Calculated properties

CCOH* dissociation to CCO* + H* at the (111) surface of copper; harmonic transition-state theory on rev-vdW-DF2 (remark: this method missed its lab check on barriers); log10 of the forward rate constant in s⁻¹ (200 °C): 8.6; log10 of the forward rate constant in s⁻¹ (300 °C): 9.4; log10 of the forward rate constant in s⁻¹ (400 °C): 9.9; log10 of the backward rate constant in s⁻¹ (300 °C, per site at unit coverages): -0.6
the reaction Mo(CH3)Br3* + H* → MoBr3* + CH4* on Mo(110); harmonic transition-state theory on optB88-vdW//rev-vdW-DF2 (remark: the same calculation in rev-vdW-DF2 missed its lab check on barriers; the path may rise further; only an estimate, as no saddle converged; a reactant or product has no intact minimum); log10 of the forward rate constant in s⁻¹ (200 °C, per site at unit coverages): 2.4; log10 of the forward rate constant in s⁻¹ (300 °C, per site at unit coverages): 4.4; log10 of the forward rate constant in s⁻¹ (400 °C, per site at unit coverages): 5.9